First-principles data

At the r2SCAN level, a freestanding [111]-oriented nanowire, 0.92 nm in diameter, of iridium (Ir) [Fm-3m, no. 225] (31 atoms/cell, 300 K, I ∥ wire axis) (remark: not checked against measurements; a lower magnetic state may have been missed; magnetic here, unlike the bulk, perhaps spuriously; functionals differ widely on its moments) shows a ballistic conductance for a Fermi level shift of -0.2 eV of 5.75 G₀, a ballistic conductance for a Fermi level shift of -0.1 eV of 4.67 G₀, a ballistic conductance for a Fermi level shift of +0.1 eV of 7.90 G₀ and a ballistic conductance for a Fermi level shift of +0.2 eV of 7.59 G₀. According to r2SCAN, a freestanding [110]-oriented nanowire, 0.57 nm in diameter, of ruthenium aluminide (RuAl) [Pm-3m, no. 221] (periodic Al4Ru4 cell of 8 atoms, current parallel to the wire, at 300 K) (remark: not checked against measurements; magnetic here, unlike the bulk, perhaps spuriously; functionals differ widely on its moments; its moments gain little, and may vanish with more k-points) has a ballistic conductance for a Fermi level shift of -0.2 eV of 2.10 G₀, a ballistic conductance for a Fermi level shift of -0.1 eV of 1.90 G₀, a ballistic conductance for a Fermi level shift of +0.1 eV of 3.24 G₀ and a ballistic conductance for a Fermi level shift of +0.2 eV of 3.81 G₀. At the RPBE on rescaled r2SCAN geometries level, a freestanding [111]-oriented nanowire, 0.99 nm in diameter, of niobium (Nb) [Im-3m, no. 229] (12 atoms/cell, 300 K, I ∥ wire axis) (remark: not checked against measurements; the relaxation wasn't fully converged; functionals differ widely on its moments) shows a conductance in the ballistic limit of 13.1 G₀, a ballistic conductance per unit area of 1.32 ×10¹⁵ S/m², a Sharvin conductance per unit area relative to the bulk value of 0.716 and a conductivity relative to bulk at the same constant relaxation time of 0.431. According to PBEsol + non-self-consistent spin-orbit coupling on rescaled r2SCAN geometries, a free-standing 1.46 nm diameter [100] nanowire of RhAl [Pm-3m] (38 atoms per repeat, as Al19Rh19, 300 K, current along the wire) (remark: not checked against measurements) has a ballistic conductance for a Fermi level shift of -0.2 eV of 13.9 G₀, a ballistic conductance for a Fermi level shift of -0.1 eV of 11.4 G₀, a ballistic conductance for a Fermi level shift of +0.1 eV of 10.8 G₀ and a ballistic conductance for a Fermi level shift of +0.2 eV of 10.8 G₀. At the r2SCAN level, a freestanding [2-1-10]-oriented nanowire, 0.79 nm in diameter, of vanadium disilicide (VSi2) [P6222, no. 180] (periodic V6Si12 cell of 18 atoms, current parallel to the wire, at 300 K) (remark: not checked against measurements; partly reconstructed from the ideal cut; magnetic here, unlike the bulk, perhaps spuriously; functionals differ widely on its moments) shows a ballistic conductance for a Fermi level shift of -0.2 eV of 2.46 G₀, a ballistic conductance for a Fermi level shift of -0.1 eV of 2.56 G₀, a ballistic conductance for a Fermi level shift of +0.1 eV of 2.14 G₀ and a ballistic conductance for a Fermi level shift of +0.2 eV of 1.25 G₀. According to r2SCAN, a free-standing 0.47 nm diameter [001] nanowire of NiSi [Pnma] (8 atoms per repeat, as Ni4Si4, 300 K, current along the wire) (remark: not checked against measurements; magnetic here, unlike the bulk, perhaps spuriously) has a ballistic conductance for a Fermi level shift of -0.2 eV of 2.03 G₀, a ballistic conductance for a Fermi level shift of -0.1 eV of 2.00 G₀, a ballistic conductance for a Fermi level shift of +0.1 eV of 2.01 G₀ and a ballistic conductance for a Fermi level shift of +0.2 eV of 2.18 G₀. According to RPBE on rescaled r2SCAN geometries, a freestanding [110]-oriented nanowire, 0.59 nm in diameter, of rhodium silicide (RhSi) [P213, no. 198] (periodic Rh7Si7 cell of 14 atoms, current parallel to the wire, at 300 K) (remark: not checked against measurements) has a ballistic conductance for a Fermi level shift of -0.2 eV of 0.587 G₀, a ballistic conductance for a Fermi level shift of -0.1 eV of 1.00 G₀, a ballistic conductance for a Fermi level shift of +0.1 eV of 1.22 G₀ and a ballistic conductance for a Fermi level shift of +0.2 eV of 1.44 G₀. At the PBEsol + non-self-consistent spin-orbit coupling on rescaled r2SCAN geometries level, a freestanding [100]-oriented nanowire, 0.46 nm in diameter, of molybdenum disilicide (MoSi2) [I4/mmm, no. 139] (periodic Mo2Si2 cell of 4 atoms, current parallel to the wire, at 300 K) (remark: not checked against measurements; functionals differ widely on its moments) shows a ballistic conductance for a Fermi level shift of -0.2 eV of 3.09 G₀, a ballistic conductance for a Fermi level shift of -0.1 eV of 3.01 G₀, a ballistic conductance for a Fermi level shift of +0.1 eV of 3.33 G₀ and a ballistic conductance for a Fermi level shift of +0.2 eV of 3.52 G₀.